First-principles data

| crystal | system | theory | remark | number of cleaved back bonds in the supercell |
|---|---|---|---|---|
| hydroxylated monoclinic HfO₂(-111) (2.3 terminal + 2.3 bridging OH nm⁻²) after adsorbing 0.8 HCl nm⁻² | lateral cell area of 1.31 nm² | r2SCAN+rVV10 | - | 0.0 |
| Ru(0001) surface carrying 1.3 adsorbed bromine atoms per nm², with no termination before adsorption | lateral cell area of 0.76 nm² | r2SCAN+rVV10 | - | 0.0 |
| initially bare monoclinic ZrO2(-111), after adsorbing 5.3 HCl per nm² | 1.33 nm² cell | r2SCAN+rVV10 | a rebuilt layer, which a real surface needn't reach | 4 |
| HF-adsorbed GaN(10-10) (surface density 2.0 HF nm⁻², no preadsorbed species) | lateral cell area of 0.99 nm² | r2SCAN+rVV10 | - | 0.0 |
| OH-terminated a-Al₂O₃ with 1.8 HF/nm² adsorbed (rearranged structure) | lateral cell area of 1.11 nm² | r2SCAN+rVV10 | a rebuilt layer, which a real surface needn't reach; one patch of a glass that a learned potential made | 1 |
| dimer-reconstructed Si(100)-(2×1) surface, each dimer atom capped by one H, after uptake of 1.7 HCl nm⁻² | lateral cell area of 1.18 nm² | r2SCAN+rVV10 | a rebuilt layer, which a real surface needn't reach | 2 |
| α-cristobalite SiO₂(101) with 4.9 preadsorbed F and 4.9 subsequently adsorbed HF per square nanometer | lateral cell area of 1.63 nm² | r2SCAN+rVV10 | a rebuilt layer, which a real surface needn't reach | 5 |
| Rh(100) surface carrying 10.5 adsorbed oxygen atoms per nm², with no termination before adsorption | lateral cell area of 1.15 nm² | r2SCAN+rVV10 | a rebuilt layer, which a real surface needn't reach; its electronic state is in doubt | 16 |
| β-Si₃N₄(0001) bearing 6.0 NH₂ and 6.0 NH per nm², following the adsorption of 1.3 HF per nm² | lateral cell area of 1.50 nm² | r2SCAN+rVV10 | - | 0.0 |
| Cu(111) surface carrying 1.5 adsorbed chlorine atoms per nm², with no termination before adsorption | lateral cell area of 0.66 nm² | r2SCAN+rVV10 | - | 0.0 |
| bixbyite-type Y₂O₃(111) with 6.2 HF per nm² adsorbed on the clean surface | lateral cell area of 1.94 nm² | r2SCAN+rVV10 | a rebuilt layer, which a real surface needn't reach | 3 |
| HF-adsorbed AlN(10-10) (surface density 9.7 HF nm⁻², no preadsorbed species) | lateral cell area of 0.93 nm² | r2SCAN+rVV10 | a rebuilt layer, which a real surface needn't reach | 6 |
| initially clean bixbyite In₂O₃(111) with 1.7 O atoms per nm² each replaced by 2 Br | lateral cell area of 1.78 nm² | r2SCAN+rVV10 | - | 0.0 |
| Al(111) surface carrying 10.9 adsorbed iodine atoms per nm², with no termination before adsorption | lateral cell area of 0.83 nm² | r2SCAN+rVV10 | a rebuilt layer, which a real surface needn't reach | 38 |
| Pt(111) surface carrying 15.0 adsorbed bromine atoms per nm², with no termination before adsorption | lateral cell area of 0.80 nm² | r2SCAN+rVV10 | a rebuilt layer, which a real surface needn't reach; r2SCAN+rVV10's magnetism here may be an artefact | 18 |
| F-adsorbed InP(110) (θ = 12.2 F/nm², initially adsorbate-free surface) | lateral cell area of 1.47 nm² | r2SCAN+rVV10 | a rebuilt layer, which a real surface needn't reach | 7 |
| initially unpassivated, dimerized germanium (100) in the buckled p(2×2) structure, after adsorbing 18.8 oxygen atoms per nm² | lateral cell area of 1.28 nm² | r2SCAN+rVV10 | a rebuilt layer, which a real surface needn't reach | 24 |
| HF-adsorbed MgO(100) (surface density 17.0 HF nm⁻², no preadsorbed species) | lateral cell area of 1.41 nm² | r2SCAN+rVV10 | a rebuilt layer, which a real surface needn't reach | 53 |
| initially bare amorphous InGaZnO4, after replacing 6.0 O per nm² by 2 Br each | 1.16 nm² cell | r2SCAN+rVV10 | a rebuilt layer, which a real surface needn't reach; one patch of a glass that a learned potential made | 3 |
| N-adsorbed RuAl(110) (θ = 16.0 N/nm², initially adsorbate-free surface) | lateral cell area of 1.00 nm² | r2SCAN+rVV10 | a rebuilt layer, which a real surface needn't reach; r2SCAN+rVV10's magnetism here may be an artefact | 39 |
| Ni(110) surface carrying 23.6 adsorbed hydrogen atoms per nm², with no termination before adsorption | lateral cell area of 0.68 nm² | r2SCAN+rVV10 | its electronic state is in doubt | 0.0 |
| F-substituted rutile TiO₂(110) (initially bare, 7.8 O/nm² replaced, 2 F per O) | lateral cell area of 1.15 nm² | r2SCAN+rVV10 | a rebuilt layer, which a real surface needn't reach; sensitive to the slab's thickness | 4 |
| Si0.5Ge0.5(100)-(2×1), with one Cl on each dimer atom, after adsorbing 19.6 O per nm² | 1.23 nm² cell | r2SCAN+rVV10 | a rebuilt layer, which a real surface needn't reach; one random arrangement of the alloy | 33 |
| Ag(111) surface carrying 10.4 adsorbed chlorine atoms per nm², with no termination before adsorption | lateral cell area of 0.86 nm² | r2SCAN+rVV10 | a rebuilt layer, which a real surface needn't reach | 35 |